Simulation summary

[HSEsol] K2BaSbH (P4/mmm): magnetization M = 0.0 μB/atom
[r²SCAN] VW₆Os (#139): magnetization M = 0.0 μB/atom